Calculated properties

| Compound | Space group | Case | Functional | Index of refraction at λ = 589 nm (if hν is below the direct bandgap) | Δn at 589 nm (for hν < direct Eg) |
|---|---|---|---|---|---|
| cubic CsH3Sr | No. 221 | gap: HSE06, wavelength: 589, thickness: 500 | r2SCAN+rVV10 with independent particles and HSE06's gap, at 589 nm | 1.77 | 0.000 |